Crystal & Space group & Case & Functional & Remark & Calculated E_g [eV] \\
\hline
CsNa2Bi & Fm-3m & on the lattice of CsNa2Sb & evGW0@r²SCAN & - & 1.31 \\
tetragonal Mn3N2 & No. 139 & +1% biaxial strain in the (001) plane & GGA-PBEsol & not the ground state & 0.00 \\
Ga3BPAs2Sb & P1 & - & HSE12s & - & 1.11 \\
triclinic H3Se2 & No. 1 & at 1 GPa & B3LYP & - & 3.84 \\
Fe4GaAl5 & P4/mmm & spins ferromagnetic & GGA-PBEsol & - & 0.00 \\
trigonal HfSSe7Sn3 & No. 156 & - & HSE06+D3 & - & 1.18 \\
monoclinic AgLaSe3Sr & No. 12 & -1.5% biaxial strain in the (010) plane & HSEsol & - & 1.67 \\
Fe3N & P6322 & - & DFT-LDA & - & 0.00 \\
orthorhombic AgAl8Ir2Ni2Pt3 & No. 38 & - & TM & - & 0.00 \\
tetragonal Ca2Ga3Hg4Mg & No. 115 & on the lattice of Ca2MgAu4Ga3 & BLYP & - & 0.00 \\
monoclinic C8H2Cl4O4 & No. 12 & at 6 GPa & DD-r²SCANH & - & 5.35 \\
triclinic C10H7F2N3O & No. 2 & - & HSE03 & - & 4.14 \\
tetragonal FeGe2MnY & No. 119 & -0.75% biaxial strain in the (001) plane & DFT-LDA & - & 0.00 \\
trigonal AlAs3In5N3 & No. 156 & +3% shear strain between [0001] and [11-20] & r²SCAN & - & 0.00 \\
tetragonal Pt2Si & - & +3.6% biaxial strain in the (100) plane & HSE & - & 0.00 \\
cubic Pd3W & No. 223 & on the lattice of WNi3 & TASK & - & 0.00 \\